Q: What does DFT (PBEsol) give for Si substituting for Ti in a TiN(001)/monoclinic HfO2(010)/TiN(001) stack (topmost electrode plane facing the oxide at interface 1, 5 N + 1 O ligands, N_s = 9.4×10¹³ cm⁻²) (remark: one site in one model; not checked against measurements)?
A: The defect formation energy at the electrode's Fermi energy, with chemical potentials taken from Si and hcp Ti is 3.34 eV.

Task: estimate the HSE06 on r²SCAN geometries result for a Zn atom (bonded to 4 O; to 5 O without the defect; 2.80 Å from the defect) at an O vacancy holding one H (charge +1; as H on metal; the missing O was bonded to 1 In, 1 Ga and 2 Zn; nearest metals Ga at 1.9 Å, In at 2.3 Å, Zn at 2.6 Å, Zn at 3.1 Å and In at 3.6 Å) in amorphous InGaZnO4 (remark: such values missed their lab check; a learned potential made the glass; includes a lasting rearrangement of the glass).
Answer: zinc-67 quadrupolar coupling C_Q 29.9 MHz